formula	case	theory	remark	estimated outward translational energy of the desorbed Zn atom after a recoil of 10.81 eV [eV]
bare wz-ZnO(10-10)	recoil ejection of Zn from the surface, kick 50° from the outward normal at a random open azimuth to the Zn atom, which has 3 Zn-O bonds to the surface and lies 0.34 Å below the highest atom, 1.34 nm² cell at 0 K	r²SCAN molecular dynamics	not checked against measurements; may be off, as the trajectory didn't conserve energy well	0.09